{"compound": "InGaZnO₄ in the amorphous phase", "system": "O atom (neighbours Ga at 1.91 Å (which has 5 O), Zn at 2.01 Å (4 O), In at 2.17 Å (5 O), In at 2.21 Å (5 O); 2.6 Å from the defect) at an O vacancy (charge +2; the missing O was bonded to 2 In, 1 Ga and 1 Zn; nearest metals In at 2.3 Å, Zn at 2.4 Å, In at 2.5 Å, Ga at 2.8 Å and Zn at 3.3 Å)", "method": "r2SCAN ΔSCF", "remark": "not checked against measurements; a learned potential made the glass; without the cell's charged background, about 0.2 eV higher per unit of positive charge", "XPS chemical shift ΔE_b of the O 1s level relative to its mean in the defect-free film [eV]": 1.11}
{"compound": "WSe₂ (2H polytype, P63/mmc) containing 6.7×10²⁰ Ta atoms per cm³ on 4.17% of its W lattice sites", "system": "periodically doped bulk layered solid, neutral dopants, cell held at the pristine r2SCAN+rVV10 size and shape, no spin-orbit interaction", "method": "r2SCAN on r2SCAN+rVV10 geometries", "remark": "not checked against measurements", "ΔE_V on doping (host-core aligned) [eV]": 0.069, "retained spectral weight at the valence band maximum (VBM) [%]": 96, "Ta character at the top of the valence band [%]": 3.5, "CBM shift upon doping, with host-core alignment [eV]": 0.035, "remaining spectral weight at the bottom of the conduction band [%]": 98, "Ta character of the CBM [%]": 0.5}